r²SCAN+rVV10 gives a surface O atom (bonded to Si, and to Hf of the adsorbate; accepting an H bond from O; 0.4 Å above the adsorbate-free surface's top heavy atom) beside reacted HfCp(NMe2)3 (turned into C11H25HfN3 (with H2 from the slab, on O)) on SiO2(0001) (α-quartz, 9.7 geminal silanols/nm²) (surface coverage 0.70 nm⁻²) (remark: other products may be lower) a bond length O-Si of 1.66 Å, a bond length O-Hf (to the adsorbate) of 2.02 Å and a hydrogen-bond length from H to its acceptor (accepted from O) of 1.94 Å.